DFT results

| Compound | Symmetry | System | Functional | Remark | E_vac − E_CBM [eV] |
|---|---|---|---|---|---|
| lithium nickel oxide (Li2NiO2) | - | slab cut parallel to the (0001) plane, thickness ~10 Å, Cu replacing the outermost Li atoms | HSE06 | doubtful | 3.5 |
| francium potassium hydride (FrK2H3) | No. 164 | (11-20)-oriented surface, d_slab = 8.3 Å | MS1 | - | 0.7 |
| barium hafnium selenide (BaHfSe3) | No. 63 | (010)-oriented surface, d_slab = 10.7 Å | WC | - | 4.1 |
| ordered Sr0.8Ca0.2Te(110) | No. 139 | d_slab = 6.6 Å | N12 | - | 2.3 |
| CdHgS2 | I-42d | (110) surface, 8.3 Å film | TASK | - | 3.9 |
| calcium titanium tin oxide (Ca2Ti2SnO8) | No. 12 | (110)-oriented surface, d_slab = 5.3 Å | r2SCAN | - | 3.4 |
| GaSiO3(11-20) | No. 162 | d_slab = 4.7 Å | PBEsol | doubtful: the cells may differ in a second way, such as a distortion that only some of them made, so their differences needn't come from the stated change | 3.9 |
| NaSbS2 | - | slab cut parallel to the (001) plane, with a thickness of about 11 Å | HSE06 | - | 4.0 |
| manganese chromium tantalum oxide (MnCr2TaO8) | No. 65 | (100)-oriented surface, d_slab = 9.5 Å | HSE06 | not the ground state; doubtful | 5.8 |
| Rb4OBr2 | I4/mmm | (100) surface, 8.1 Å film | HSE06 | - | 1.5 |
| ordered Mg0.5Zn0.5S(11-20) | No. 156 | d_slab = 3.9 Å | PBEsol | - | 3.2 |
| potassium lithium copper chloride (KLiCu2Cl4) | No. 23 | (001)-oriented surface, d_slab = 8.0 Å | PBEsol | - | 2.9 |
| calcium zinc oxide (Ca5ZnO6) | No. 12 | (010)-oriented surface, d_slab = 14.9 Å | LDA | - | 1.6 |
| CsTlZn2Sb2 | P-3m1 | (11-20) surface, 4.5 Å film | HSE06 | - | 2.5 |
| InZnAsTe(11-20) | No. 160 | d_slab = 6.4 Å | HSEsol+SOC | - | 4.1 |
| magnesium copper phosphide (MgCuP) | No. 216 | (110)-oriented surface, d_slab = 6.1 Å | r2SCAN | - | 3.5 |
| magnesium cadmium telluride (MgCd2Te3) | No. 9 | (010)-oriented surface, d_slab = 13.7 Å | PBEsol | - | 3.8 |
| Tl2O2ClBr | No. 25 | nanosheet, 3-layer | HSE06+D3 | doubtful | 6.9 |
| YScN2 | C2/m | (010) surface, 14.9 Å film | HSE03 | - | 2.5 |
| Bi2Se2Te | Immm | (100) surface, 12.7 Å film | r2SCAN+D3(BJ) | - | 4.3 |
| Cs2GeCl5Br(100) | No. 107 | d_slab = 14.7 Å | MS1 | - | 4.4 |
| gallium aluminum arsenide (GaAl2As3) | No. 31 | (100)-oriented surface, d_slab = 6.0 Å | r2SCAN+SOC | - | 4.9 |
| Cr2Ag2SiS6(010) | No. 12 | d_slab = 15.4 Å | MS1 | not the ground state | 4.2 |
| YBa2O3F(100) | No. 129 | d_slab = 4.3 Å | PBEsol | - | 1.1 |
| BaCa3Ge2 | Pmc21 | (010) surface, 9.0 Å film | r2SCAN | - | 2.4 |
| AlIn3N3P(11-20) | No. 156 | d_slab = 8.9 Å | r2SCAN | - | 4.4 |
| Bi2Sb2Se3Te3 | - | neutral Sb-on-Te antisite (6-fold site) in a sheet, 20-atom cell | HISS | - | 5.2 |
| K4NaAt5 | R-3m | (11-20) surface, 10.0 Å film | HSE06 | - | 2.2 |
| GaSBr | No. 31 | nanosheet, 2-layer | rVV10 | - | 4.8 |
| AlGeTe3 | - | nanosheet | LDA | - | 4.4 |
| scandium gallium aluminum nitride (Sc2GaAlN4) | No. 12 | (010)-oriented surface, d_slab = 7.7 Å | PBEsol | - | 3.0 |
| Y2C | Fd-3m | (001) surface, 5.1 Å film | MS0 | - | 2.7 |